When the reaction MoF5* → MoF4* + F* on Mo(110) precovered with 10.7 O per nm² (1.12 nm² cell) is calculated with harmonic transition-state theory on optB88-vdW//rev-vdW-DF2 (remark: the same calculation in rev-vdW-DF2 missed its lab check on clean surfaces' barriers; the layer has a lower arrangement that the search missed; the barrier may be too high, as the path starts above the reactants' lowest state; the layer rearranges into a higher form than its reference, and a lower one may exist; may be too fast, as any rise to the separated fragments isn't counted), the log10 of the reactive sticking probability at 300 °C, assuming no blocking by the layer is 0.0. When the reaction Rh(hfac)(CO)₂* → Rh(hfac)(CO)* + CO* on Rh(111) precovered with 7.6 O per nm² (1.57 nm² cell, hfac: hexafluoroacetylacetonate) is calculated with harmonic transition-state theory on rev-vdW-DF2 (remark: this method missed its lab check on clean surfaces' barriers; the layer has a lower arrangement that the search missed; the layer rearranges into a higher form than its reference, and a lower one may exist; the search may have missed a lower arrangement of the layer; may be too fast, as any rise to the separated fragments isn't counted), the log10 of the reactive sticking probability at 300 °C, assuming no blocking by the layer is 0.0. We ran harmonic transition-state theory on r²SCAN+rVV10//rev-vdW-DF2 on AlH(CH₃)₂(ads) → AlH(CH₃)(ads) + CH₃(ads) on Al₃Ta(110) (Al termination, Ta precoverage 17.9 nm⁻²) (1.4 nm² surface supercell) (remark: the same calculation in rev-vdW-DF2 missed its lab check on clean surfaces' barriers; the barrier may be too high, as the path starts above the reactants' lowest state; further bonds break past the saddle) and found that its log10 of the reactive sticking probability at 300 °C is 0.0. We ran harmonic transition-state theory on optB88-vdW//rev-vdW-DF2 on the reaction chd* → cyclo[CH2CHCHCHCHCH]* + H* on Ru(0001) precovered with 2.9 PF3 per nm² (1.02 nm² cell, chd: 1,3-cyclohexadiene) (remark: the same calculation in rev-vdW-DF2 missed its lab check on clean surfaces' barriers; any barrier to entering the layer is left out; may be too fast, as any rise to the separated fragments isn't counted) and found that its log10 of the reactive sticking probability at 300 °C, assuming no blocking by the layer is 0.0. We ran harmonic transition-state theory on RPBE//rev-vdW-DF2 on the reaction Cu(P(CH3)3)(acac)* → Cu(P(CH3)3)* + acac* on Al-terminated θ-CuAl2(001) precovered with 16.4 H per nm² (1.83 nm² cell, acac: acetylacetonate) (remark: the surface itself rearranges; the layer rearranges into a higher form than its reference, and a lower one may exist; may include a further rebuilding of the surface; may be too fast, as any rise to the separated fragments isn't counted; further bonds break past the saddle) and found that its log10 of the reactive sticking probability at 300 °C, assuming no blocking by the layer is -15.4. When the reaction CoH(PF₃)₄* → CoH(PF₃)₃* + PF₃* on the Co/Si termination of CoSi(100) precovered by PF₃ at 2.6 per nm² (1.56 nm² surface supercell) is calculated with harmonic transition-state theory on RPBE//rev-vdW-DF2 (remark: any barrier to entering the layer is left out; an earlier saddle may be higher; may be too fast, as any rise to the separated fragments isn't counted), the log10 of the reactive sticking probability at 300 °C, assuming no blocking by the layer is -16.3. When HCOOH(ads) → HCO(ads) + OH(ads) on EtCp-precovered Ir(211) (1.6 (EtCp) per nm²) (1.82 nm² surface supercell) is calculated with harmonic transition-state theory on optB88-vdW//rev-vdW-DF2 (remark: the same calculation in rev-vdW-DF2 missed its lab check on clean surfaces' barriers; any barrier to entering the layer is left out), the log10 of the reactive sticking probability at 300 °C, assuming no blocking by the layer is -0.1. We ran harmonic transition-state theory on r²SCAN+rVV10//rev-vdW-DF2 on the reaction Ti(N(CH3)2)2Cl2* → Ti(CH3NCH2)(N(CH3)2)Cl2* + H* on Al-terminated Al3Ti(110) precovered with 17.1 H per nm² (1.4 nm² surface supercell) (remark: the same calculation in rev-vdW-DF2 missed its lab check on clean surfaces' barriers; the barrier may be far too high, as the path may not begin at the reactant's lowest pose; the layer rearranges into a higher form than its reference, and a lower one may exist; the search may have missed a lower arrangement of the layer; the barrier may be too low, as DFT didn't follow the whole path; may be too fast, as any rise to the separated fragments isn't counted) and found that its log10 of the reactive sticking probability at 300 °C, assuming no blocking by the layer is -5.5. We ran harmonic transition-state theory on r²SCAN+rVV10//rev-vdW-DF2 on the reaction HF* → F* + H* on Ru/Si-terminated CsCl-type RuSi(110) precovered with 10.3 F per nm² (0.97 nm² surface supercell) (remark: the same calculation in rev-vdW-DF2 missed its lab check on clean surfaces' barriers; the layer has a lower arrangement that the search missed; the barrier may be too high, as the path starts above the reactants' lowest state; the surface itself rearranges; counts from the reactant's rearranged layer; the top may be too high, as its layer is in a higher form than the reactant's; the search may have missed a lower arrangement of the layer; may include a further rebuilding of the surface; the layer is metastable; a lower path, on which other bonds change too, may exist) and found that its log10 of the reactive sticking probability at 300 °C, assuming no blocking by the layer is -16.4. We ran harmonic transition-state theory on rev-vdW-DF2 on the reaction SiHCl3* → SiHCl2* + Cl* on Si-terminated TaSi2(10-12) precovered with 6.5 I per nm² (1.53 nm² cell) (remark: this method missed its lab check on clean surfaces' barriers; the surface itself rearranges; the layer rearranges into a higher form than its reference, and a lower one may exist; the search may have missed a lower arrangement of the layer) and found that its log10 of the reactive sticking probability at 300 °C, assuming no blocking by the layer is -25.6. We ran harmonic transition-state theory on r²SCAN+rVV10//rev-vdW-DF2 on Cl–H bond cleavage (HCl* → Cl* + H*) on the N-covered (7.2 atoms/nm²) Si termination of tetragonal WSi₂(112) (1.24 nm² surface supercell) (remark: the same calculation in rev-vdW-DF2 missed its lab check on clean surfaces' barriers; the saddle has no imaginary mode on a rigid slab; the surface itself rearranges; any barrier to entering the layer is left out) and found that its log10 of the reactive sticking probability at 300 °C, assuming no blocking by the layer is -1.2. We ran harmonic transition-state theory on optB88-vdW//rev-vdW-DF2 on Al(CH₃)₂Cl* → Al(CH₃)Cl* + CH₃* on PF₃-precovered (2.9 nm⁻²) Al/Ir-terminated IrAl(110) (1.02 nm² surface supercell) (remark: the same calculation in rev-vdW-DF2 missed its lab check on clean surfaces' barriers; the saddle has no imaginary mode on a rigid slab; may be too fast, as any rise to the separated fragments isn't counted) and found that its log10 of the reactive sticking probability at 300 °C, assuming no blocking by the layer is 0.0.